Simulation summary

gas-phase reaction Al(N(CH3)2)2(CH3O) → Al(N(CH3)2)(CH3N)(CH3O) + CH3 by r²SCAN-D4//PBE0-D3(BJ) (remark: not checked against measurements) → reaction enthalpy at 298 K 326.3 kJ/mol
PF<sub>3</sub> adsorbed on α-cristobalite SiO<sub>2</sub>(101) with 4.9 × 10¹⁴ single silanols per cm², molecularly adsorbed at 0.61 per nm² by HSE06-D3//r²SCAN+rVV10 (remark: the same calculation in r2SCAN+rVV10 missed its lab check) → adsorption energy (negative if bound) -0.30 eV
a-In–Ga–Zn–O with cation ratio In:Ga:Zn = 5:1:6, Zn atom (bonded to 4 O; 3.81 Å from the defect) at an O vacancy (charge +2; the missing O was bonded to 4 In; nearest metals In at 1.7 Å, In at 2.1 Å, In at 2.3 Å, In at 2.5 Å and Zn at 3.2 Å) by DFT-r2SCAN (remark: such values missed their lab check; a learned potential made the glass; includes a lasting rearrangement of the glass) → quadrupole coupling C_Q of ⁶⁷Zn -31.3 MHz, field-gradient asymmetry η 0.68
low-density non-crystalline InGaZnO<sub>4</sub> (mass density 5.24 g/cm³), In atom (neighbours O at 2.00, 2.18, 2.21 and 2.22 Å; nearest metal In at 3.03 Å; 2.19 Å from the defect) with the most spin in its sphere at an O vacancy (charge +1; the missing O was bonded to 2 In and 2 Zn; nearest metals In at 2.2 Å, Zn at 2.4 Å, In at 2.5 Å, Zn at 2.6 Å and Ga at 3.7 Å) by HSE06 on r²SCAN geometries (remark: not checked against measurements; a learned potential made the glass; this method's Ga and In couplings were 30 to 70% too small in two measured radicals; the isotropic part lacks core polarization; this form is never the stable one in HSE06) → isotropic ¹¹⁵In hyperfine coupling 2552 MHz, principal ¹¹⁵In hyperfine value (smallest in size) 2487 MHz, principal ¹¹⁵In hyperfine value (middle in size) 2493 MHz, principal ¹¹⁵In hyperfine value (largest in size) 2675 MHz
amorphous In-Ga-Zn oxide (In:Ga:Zn = 5:1:3), Zn atom (bonded to 4 O at 1.92 to 2.18 Å), defect-free, quenched sample 2 by DFT-r2SCAN (remark: such values missed their lab check; a learned potential made the glass) → quadrupole coupling C_Q of ⁶⁷Zn 33.3 MHz, field-gradient asymmetry η 0.26
an isolated pair of neutral P and Sb atoms, lowest electronic state found by scalar-relativistic r²SCAN → highest occupied orbital energy (0.7 Å apart) -3.24 eV, highest occupied orbital energy (0.8 Å apart) -3.15 eV, highest occupied orbital energy (0.9 Å apart) -3.34 eV, highest occupied orbital energy (1 Å apart) -3.58 eV, highest occupied orbital energy (1.1 Å apart) -3.86 eV, highest occupied orbital energy (1.2 Å apart) -4.20 eV
bare α-Al2O3(0001), ordered monolayer of the thiol C6HF5S (R-SH → RS* + H*, R = pentafluorophenyl, H* on a surface anion) by rev-vdW-DF2 (remark: not checked against measurements; a small difference, which magnifies errors; at one density or more, a surface atom has sunk, which raises the work function, and another form may be as low) → reaction energy per added molecule (on going from 2.04 to 2.56 per nm², negative if favourable) -1.4 eV
gaseous CaBr2, name: calcium dibromide by binary-encounter-Bethe (BEB) theory on Hartree-Fock orbitals with an ωB97M-V threshold (remark: not checked against measurements) → total electron-impact ionization cross section at 100 eV 10.9 Å², total electron-impact ionization cross section at 200 eV 7.85 Å², total electron-impact ionization cross section at 500 eV 4.29 Å², total electron-impact ionization cross section at 1000 eV 2.52 Å²
nitrogen incorporated in place of oxygen in the amorphous In<sub>2</sub>O<sub>3</sub> network, on a fourfold-coordinated O site with In neighbors at 2.06, 2.08, 2.19 and 2.24 Å in the defect-free host by DFT-r2SCAN (remark: a learned potential made the glass; not checked against measurements, and a related check on crystals missed; a single hole may be bound too weakly; one site in one model) → transition level below conduction band (+1/0) 0.45 eV, transition level below conduction band (0/-1) 0.33 eV, transition level above valence band (+1/0) 0.69 eV, transition level above valence band (0/-1) 0.81 eV
bare Si(100), with buckled dimers (p(2×2)), C atom (in C2H6Al; bonded to 3 H and Al; one of 2 alike) of reacted AlMe3 (split into C2H6Al (on Si) and CH3 (on Si)), coverage 0.85 per nm² by PBEsol ΔSCF on r²SCAN+rVV10 geometries (remark: not checked against measurements; other products may be lower) → core-level C 1s binding-energy shift (relative to C bonded to 3 H and Al in gaseous AlMe3) -1.39 eV
WO<sub>3</sub> [P2<sub>1</sub>/c, #14], interstitial boron atom, each chemical potential set to the energy per atom of the pure element by rev-vdW-DF2 with HSE06 band edges (remark: a lower state may be missing; not checked against measurements) → formation energy with Fermi level in mid gap -5.69 eV, most stable charge with Fermi level in mid gap 3 e
polar orthorhombic (Pca21) ZrO2 with Gd on 3.12% of the cation sites and Nb on 3.12% of the cation sites, stress-free, one quasi-random Zr30GdNbO64 cell, uniform polarization reversal with oxygen crossing the cation planes, through Pbcm by DFT-PBEsol (remark: not checked against measurements) → switching barrier 131.8 meV per formula unit, energy of the reversed state relative to the start, with the dopants left in place 0.3 meV per formula unit, spontaneous polarization (half the charge switched along c) 66.3 μC/cm²
bare Mo(110) surface, reaction imidazole → N2C3H3* + H* (by N-H scission), 1.12 nm² periodic slab, gas held at 10 Pa by transition-state theory on r²SCAN+rVV10 (remark: this method missed its lab check on sticking probabilities; with estimated vibrations) → log10 of the prefactor of the reaction from the adsorbed state in s⁻¹ (250 °C) 14.2, log10 of the rate constant of the reaction from the adsorbed state in s⁻¹ (250 °C) 5.6
reaction C2H2* → 2 CH* on Ir(111) precovered with 7.8 CH per nm², 1.03 nm² surface supercell by RPBE//rev-vdW-DF2 (remark: not checked against measurements) → reaction energy (each species adsorbed separately) -0.08 eV
amorphous SiCN:H dielectric whose H atomic fraction is 39% (represented by Si<sub>36</sub>N<sub>22</sub>C<sub>28</sub>H<sub>54</sub>), reaction Si-H + HCl → Si-Cl + H2 of one molecule with one Si-H bond, mean from a sample of 3 typical bonds by r²SCAN on r²SCAN+rVV10 geometries (remark: the same calculation in r2SCAN+rVV10 missed its lab check on reaction energies; the glass is a bond-switching model) → reaction energy (from the free gas and the empty glass, with the by-product removed to the gas, negative if favourable) -0.81 eV
gas-phase dissociative electron attachment e⁻ + RuEt(CO) → Ru(CO) + C2H5⁻ by B2GP-PLYP-D3(BJ)//ωB97X-D3(BJ) (remark: not checked against measurements) → thermochemical threshold energy at 0 K 2.85 eV
gas-phase dissociative electron attachment e⁻ + GeCl3(SMe) → GeCl3⁻ + SMe by B2GP-PLYP-D3(BJ)//ωB97X-D3(BJ) (remark: not checked against measurements) → thermochemical threshold energy at 0 K -0.73 eV
intra-sublayer Se divacancy in free-standing 1T-phase monolayer SnSe<sub>2</sub> by DFT-HSE06 (remark: depends on the cell's size; not checked against measurements) → formation energy when neutral (from solid Se) 2.38 eV, formation energy when neutral (Sn-rich) 1.16 eV, formation energy when neutral (Se-rich) 2.38 eV
gas-phase dissociation C2F5Cl⁻ (much stretched) → CF2ClCF2⁻ (as loosely held pieces) + F, parent molecule: chloropentafluoroethane by ωB97M-V//ωB97X-D3(BJ) (remark: not checked against measurements) → dissociation energy at 0 K 3.45 eV
elementary step HCOOH* → HCOO* + H* on EtCp-covered Ru(0001) (1.9 EtCp nm⁻²), 1.59 nm² surface supercell by rev-vdW-DF2 → O-H distance in the transition state (breaking bond) 1.33 Å, magnitude of the transition state's imaginary frequency (rigid slab) 1046 cm-1, net Bader charge on the adsorbate in the transition state -0.42 e, zero-point correction to the forward barrier -0.16 eV
gaseous Mo(C2H4)(CO)2, name: dicarbonyl(ethylene)molybdenum by ωB97M-V//ωB97X-D3(BJ) → Mo 4d share of the extra electron's orbital in the relaxed anion 54 %, C 2p share of the extra electron's orbital in the relaxed anion 26 %, O 2p share of the extra electron's orbital in the relaxed anion 9 %, share of the extra electron's orbital in the relaxed anion that lies outside the free atoms' occupied shells 5 %, root-mean-square radius of the extra electron's orbital in the relaxed anion 1.9 Å
interstitial hydrogen in amorphous indium gallium zinc oxide (In:Ga:Zn = 3:1:1), mean of the samples by DFT-HSE06 (remark: a learned potential made the glass; not checked against measurements; the RPA puts such levels lower in energy) → transition level below conduction band (+1/-1, between each charge's most stable site, counting only the hydride at -1) -1.15 eV
rutile TiO<sub>2</sub>, arsenic-on-oxygen substitution by DD-RSH-CAM (remark: an unsure finite-size correction; this method missed its lab check) → transition level above valence band (+5/+4) 3.45 eV, transition level below conduction band (+5/+4) 0.63 eV
Ca-doped rock-salt MgO (2 Ca replacing Mg in 16 formula units), one quasi-random cell, stress-free, space group Fmmm by r²SCAN+rVV10 (remark: not checked against measurements) → mean bond length of Ca 2.242 Å, shortest bond of Ca 2.224 Å, effective coordination number of Ca 6, largest displacement of Ca from its ideal site 0.02 Å, mean bond length of Mg 2.119 Å, shortest bond of Mg 2.021 Å
amorphous In-Ga mixed oxide with a molar In-to-Ga ratio of 1:2, 13 O atoms (those within 4 Å of the defect) at an O vacancy (charge 0; the missing O was bonded to 2 In and 1 Ga; nearest metals Ga at 1.6 Å, In at 1.9 Å, In at 2.4 Å, Ga at 3.0 Å and Ga at 3.4 Å) by DFT-r2SCAN (remark: not checked against measurements; a learned potential made the glass) → mean initial-state O 1s binding-energy shift (relative to the same atoms without the defect) -0.08 eV
aqueous oxidation of the Si-Si bond of SiH2(OH)-SiH2CH3 (a cluster model of carbon-doped silicon) by H2O2, 3 extra explicit H2O, [etchant] = 1 M, multistep oxidation pathway by ωB97M-V/SMD//B3LYP-D4 (remark: this method missed its lab check) → electronic energy of the reactant complex relative to the separated reactants -32.2 kJ/mol, electronic energy of the first transition state relative to the separated reactants (Si-O forms and 2 H transfers) 36.6 kJ/mol, electronic energy of the intermediate relative to the separated reactants (adduct) 27.3 kJ/mol, electronic energy of the second transition state relative to the separated reactants (Si-O forms, Si-Si breaks, O-O breaks and H transfer) 53.6 kJ/mol, electronic energy of the product complex relative to the separated reactants -591.5 kJ/mol
CCCCC on Si-terminated MnP-type RhSi(011), axes b < a < c by r²SCAN+rVV10//rev-vdW-DF2 (remark: the same calculation in rev-vdW-DF2 missed its lab check) → formation energy (against CH4(g) and H2(g)) 11.11 eV
Ge(OH)F<sub>2</sub>-OGe(OH)<sub>3</sub> (solvent: water), reactant, before attack at the bond written as a dash by B3LYP-D4/C-PCM → Ge-O distance (bond to the leaving group) 1.744 Å
W surface vacancy on bcc W(310), ideal truncation of the bulk crystal by PBEsol + transition-state theory with r²SCAN vibrations (remark: the same calculation in r2SCAN missed its lab check on pure metals' adatoms) → log10 of the defect's own diffusion coefficient in cm²/s at 300 °C (along [001]) -20.2, log10 of the surface mass-transport diffusivity δD in cm³/s at 100 °C (along [001]) -42.2, log10 of the surface mass-transport diffusivity δD in cm³/s at 300 °C (along [001]) -31.0, log10 of the surface mass-transport diffusivity δD in cm³/s at 400 °C (along [001]) -27.9
S substituting for Ni at the coincidence interface of Si-terminated NiSi2(111) with Ti-terminated TiN(111), lowest-energy site, one solute atom per 0.88 nm², 7:12 surface unit cell match, twist angle 10.9°, TiN strain -2.8% and -2.8% by DFT-r2SCAN (remark: an idealized interface, with no sites tried inside the TiN) → shortest S-Ti distance from the solute 2.33 Å, shortest S-Si distance from the solute 2.38 Å, shortest S-Ni distance from the solute 3.16 Å, Bader charge of the S solute -1.33 e, Hirshfeld magnetic moment of the S solute 0.00 μB, Voronoi volume of the S solute 14.7 Å³
aqueous conversion of [Ni(H2P2O7)(H2O)5] (octahedral, triplet, ligand bound by 1 phosphoryl O, protonated at phosphoryl O ×2) to [Ni(H2P2O7)(H2O)4] (octahedral, triplet, ligand bound by 2 phosphoryl O, protonated at phosphoryl O ×2), balanced by liquid water; ligand, in any protonation state: pyrophosphate by ωB97M-V/SMD//B3LYP-D4 with no outer waters (remark: not checked against measurements) → standard Gibbs energy change at 25 °C -12.1 kJ/mol
one absorbed water molecule (undissociated or split into a hydroxyl pair) in an amorphous oxide with cation ratio In:Ga:Zn = 2:1:1, at a site beside a void where it rests at charge 0 as a whole molecule, with O bonded to Zn at 2.11 Å by DD-PBE0 (remark: a learned potential made the glass; not checked against measurements, and a related check on crystals missed; one site in one model) → energy as two hydroxyls less that as the whole molecule -0.02 eV